Simulation summary

According to r2SCAN+rVV10, the (10-12) surface of K2Cu3Se3 (P63/mcm) has a surface energy of 0.3 J/m2.
According to GGA-PBEsol, a (001)-oriented AgPd₂Si₃Sb₂P₆ surface (I4̄2m) has a surface energy of 0.7 J/m2.
At the r2SCAN+rVV10 level, a (001)-oriented AgBaLiSiTe₄ surface (I4̄) shows a surface energy of 0.5 J/m2.
At the r2SCAN+rVV10 level, the (201) surface of PbTe2 (Pa-3) shows a surface energy of 0.3 J/m2.
According to GGA-PBEsol, a (001)-oriented Zn₂Co₄MnTi surface (P4/mmm) has a surface energy of 2.6 J/m2.
At the r2SCAN+rVV10 level, a (211)-oriented Ga₂GeTe surface (I4̄2d) shows a surface energy of 0.8 J/m2.
At the r2SCAN+rVV10 level, the (20-1) surface of Cs2RbAsTe3 (C2/c) shows a surface energy of 0.3 J/m2.
According to r2SCAN meta-GGA, a (120)-oriented ordered Mg₀.₅Zn₀.₅O surface (Pna2₁) has a surface energy of 1.3 J/m2.